1. P-43m Cu3NbS4(100) on P42/nmc Zn3P2(001): r2SCAN+rVV10 with HSE06 band edges valence offset (film less substrate) -1.65 eV, conduction offset (film less substrate) -0.24 eV
2. Fm-3m KI(100) on F-43m BAs(110): r2SCAN+rVV10 with HSE06 band edges valence offset (film less substrate) -0.88 eV, conduction offset (film less substrate) 2.07 eV
3. Pa-3 RuS2(100) on Fd-3m Si(100): r2SCAN+rVV10 with HSE06 band edges valence offset (film less substrate) -0.87 eV, conduction offset (film less substrate) -0.23 eV
4. I-42d CuInSe2(110) on I-42d CuAlTe2(110): r2SCAN+rVV10 with dielectric-dependent hybrid r2SCAN band edges valence offset (film less substrate) -0.20 eV
5. GeSe(001)/AlInP2(001) [zincblende (100)]: r2SCAN+rVV10 with HSE06 band edges valence offset (film less substrate) 0.31 eV, conduction offset (film less substrate) -0.54 eV
6. ZnF2(101)/CrN(100): r2SCAN+rVV10 with HSE06 band edges valence offset (film less substrate) -4.28 eV, conduction offset (film less substrate) 0.26 eV
7. PbSe(111)/NaHoS2(0001): r2SCAN+rVV10 with HSE06 band edges (remark: 4f levels left out) valence offset (film less substrate) 1.41 eV
8. La2Hf2O7(110)/Si(110): r2SCAN+rVV10 with HSE06 band edges valence offset (film less substrate) -3.13 eV, conduction offset (film less substrate) 1.65 eV [experiment: the interface of Si with La2Hf2O7: valence band offset = 2.4 eV (Si's edge is the higher, film, internal photoemission), conduction band offset = 2.1 eV (La2Hf2O7's edge is the higher, film, internal photoemission)]